First-principles data

Q: What does r2SCAN meta-GGA give for Y2NiGe6 (Amm2)?
A: The computed energy gap is 0.00 eV.

Q: What does RS-DDH give for monoclinic Br3Cd (C2)?
A: The computed energy gap is 4.18 eV.

Q: What does DFT (PBEsol) give for trigonal Ag4CuIn3 (P3m1) (+0.8% equibiaxial strain in (11-20))?
A: The computed energy gap is 0.00 eV.

Q: What does HSE06 hybrid DFT give for L12 Pd3Sn (+1.5% equibiaxial strain in (111))?
A: The computed energy gap is 0.00 eV.

Q: What does PBE0-1/3 give for monoclinic MgPb2S6Zn3 (Pm)?
A: The computed energy gap is 3.38 eV.

Q: What does DFT-LDA give for orthorhombic Cu3W (Immm)?
A: The computed energy gap is 0.00 eV.

Task: estimate the DFT (PBEsol) result for hexagonal Al3CeCu2 (P6/mmm).
Answer: computed energy gap 0.00 eV

Q: What does TASK give for tetragonal Mg2PbSn2Te5 (I4mm) (ε_[110] = +2%, uniaxial)?
A: The computed energy gap is 1.04 eV.

Q: What does HSE06 hybrid DFT give for Re3Si (Fm-3m) (on the lattice of Ti3Si)?
A: The computed energy gap is 0.00 eV.

When unstrained PtU (phase not stated) is measured, the band gap is 0 eV (a metal, no gap).
Task: estimate the DFT-LDA result for orthorhombic PtU (Cmcm) (+1.2% equibiaxial strain in (001)).
Answer: computed energy gap 0.00 eV

Task: estimate the PBEsol+DMFT result for HfMnIrRh (F-43m).
Answer: computed energy gap 0.00 eV

Task: estimate the HSE06 hybrid DFT result for rhombohedral Hg2S3Sn2Te (R3m).
Answer: computed energy gap 0.91 eV

Q: What does rev-vdW-DF2 give for trigonal HfSTe7Zr3 (P3m1) (-1.6% equibiaxial strain in (0001))?
A: The computed energy gap is 0.00 eV.

Q: What does r2SCAN meta-GGA give for tetragonal Si2U (I4_1/amd)?
A: The computed energy gap is 0.00 eV.

Q: What does PBEsol+D3 give for orthorhombic C2Cl4N3P (Cmcm) (under an applied pressure of 0.5 GPa)?
A: The computed energy gap is 3.63 eV.

Task: estimate the HSE06 hybrid DFT result for rhombohedral Ca4Sn2Zn (R-3m).
Answer: computed energy gap 0.00 eV

Task: estimate the DFT-LDA result for Ca3FeNb2O9 (P-3m1) (remark: doubtful: the run may have ended in a false, metastable or unconverged electronic or spin state).
Answer: computed energy gap 0.00 eV

Q: What does HSE06 hybrid DFT give for TeOCl4 (I4/m)?
A: The computed energy gap is 2.18 eV.

Q: What does vdW-DF3-opt2 give for tetragonal AlPbTa4 (I422)?
A: The computed energy gap is 0.00 eV.

Task: estimate the PBEsol+DMFT result for a sheet of NbSe2Cl2 (+1% uniaxial strain in its plane, at right angles to a shortest lattice vector).
Answer: computed energy gap 1.33 eV

Task: estimate the HSE06 hybrid DFT result for rhombohedral In3S6Sc (R-3) ((10-10)-plane biaxial strain: +1%, cell clamped out of plane).
Answer: computed energy gap 2.00 eV

Q: What does CAM-B3LYP give for monoclinic Br6Hg3Se2Sn (C2/m)?
A: The computed energy gap is 4.89 eV.

Task: estimate the HSE06 hybrid DFT result for orthorhombic AgC4CuN6 (Amm2).
Answer: computed energy gap 3.73 eV

In experiments on Ga2Te3 (F-43m), the band gap is 1.1 eV (298 K).
Q: What does DFT (PBEsol) give for tetragonal Ga2Te3 (I4_1md)?
A: The computed energy gap is 0.87 eV.